compound  case  method  remark  NQCC C_Q for ¹⁷O [MHz]
InGaZnO4 quenched into the amorphous state at 3 K ps⁻¹  O atom (bonded to 1 In and 2 Ga; to 2 In and 1 Ga without the defect; 1.85 Å from the defect) at an O vacancy holding one H (charge +1; as H on metal; the missing O was bonded to 1 In and 2 Ga; nearest metals Ga at 1.5 Å, Ga at 2.0 Å, In at 2.5 Å, In at 3.2 Å and Ga at 3.6 Å)  LAK on r2SCAN geometries  such values missed their lab check; a learned potential made the glass; includes a lasting rearrangement of the glass  5.36